Calculated properties

Crystal & System & Theory & Mean distance to the nearest neighbour [Å] & Height between the outermost atoms [Å] & Distance from a replaced site to the nearest atom of the rest of the film [Å] \\
\hline
MgZnSe2 & (11-20) film, about 8 Å thick ({110} on the underlying cubic axes), with Te for the outermost Se & PBEsol & 2.453 & 7.312 & 2.546 \\